Computed values

With HSE06, we obtain for WRu2Pt [Amm2] a density of electronic states g(E) within roughly 0.2 eV on either side of the Fermi level of 0.441 states/eV per atom. With r2SCAN-L, we obtain for C$_{8}$H$_{7}$NO$_{2}$ [P2$_{1}$, monoclinic] a calculated E$_{g}$ (direct) of 2.567 eV. Calculations on a 2D sheet of ordered PbS$_{0.5}$Se$_{0.5}$ (in-plane ε$_{xx}$ = ε$_{yy}$ = -0.8%) with PBEsol yield a mean nearest-neighbour distance of 2.726 angstrom, a thickness d from the bottommost to the topmost atom of 2.789 angstrom, a distance from sulfur to the closest atom in its first coordination shell of 2.674 angstrom and a maximum first-shell S–neighbour separation r$_{max}$ of 2.993 angstrom. Calculations on HfSiO4 [I41/amd] (-1% biaxial strain in the (001) plane) with r2SCAN-L yield a ΔE vs. the undeformed cell of 3.270 meV per atom and a mean in-plane stress (negative in compression) of -4.431 GPa.